formula; symmetry; theory; result
RhLiS2; P-3m1, No. 164; vdW-DF-cx; volume 15.7 Å³ per atom
SnAlAuS4; I-4, No. 82; DFT-PBEsol; mean electron mass 0.19 electron masses
InZn2CdSr; Imm2, No. 44; DFT-r2SCAN; "density of states within about 0.2 eV of the Fermi level 0.437 states/eV per atom; Drude plasma energy (mean over directions) 6.057 eV; resistivity times mean free path, ρλ (mean over directions) 12.14 10⁻¹⁶ Ω m²"
CGe2Si2; R3m, No. 160; DFT-PBEsol; "elastic constant C33 245.8 GPa; elastic constant C44 48.06 GPa; Poisson's ratio (Hill average) 0.283; Vickers hardness (empirical estimate) 6.918 GPa; longitudinal speed of sound in a polycrystal 5.968 km/s; transverse speed of sound in a polycrystal 3.281 km/s"